Crystal & Symmetry & System & Method & Result & experiment \\
\hline
orthorhombic TaAgK$_2$S$_4$ & Fddd & - & PBE & harmonic average of the effective mass of holes over crystal directions 1.480 m0 & - \\
thiospinel Ni$_2$CoS$_4$ & - & (100) plane strained biaxially by +2%, remaining dimensions unchanged & PET-MAD-S 1.6 (machine-learned potential) & ΔE vs. the undeformed cell 10.27 meV per atom; avg. in-plane stress (+ = tension) 5.388 GPa & - \\
heazlewoodite (Ni$_3$S$_2$) & - & - & PBEsol & unit cell dimension a 5.637 Å; lattice constant c 7.002 Å; volumetric mass density 6.209 g/cm³; average distance from each atom to its closest neighbor 2.217 Å; shortest Ni nearest-neighbour distance 2.217 Å; maximum distance from Ni to its first-shell neighbors 2.494 Å & a = 5.746, c = 7.134 Å (heazelwoodite, rhombohedral), density 5.87 g/cm³ (heazlewoodite, calculated from X-ray cell) \\
wurtzite ZnO & - & - & PBEsol & average electron effective mass 0.13 m0 & electron mass 0.286 m_e (cyclotron mass at 117 meV photon energy, cyclotron resonance) \\